At the r2SCAN shifted to the HSE06 gap level, Zn2AlCr3S8 [R-3m] shows a refractive index in the long-wavelength limit of 2.68, an electronic part of the relative permittivity (ε_el) of 7.18, a real refractive index (589 nm) of 2.91, a birefringence Δn at long wavelengths of 0.021, a double refraction for 589 nm light of 0.012 and a threshold energy for direct absorption of 1 per micrometer of 2.78 eV.